Computed values

compound; symmetry; system; method; mean distance to the closest neighbouring atom [Å]; shortest O–neighbor distance in the first coordination shell [Å]; largest O–ligand distance in the first coordination shell [Å]
orthorhombic Cr1 Cu1 O4; Cmcm, No. 63; +1.6% axial strain along [100] at fixed cross-section; r²SCAN; 1.709; 1.644; 1.699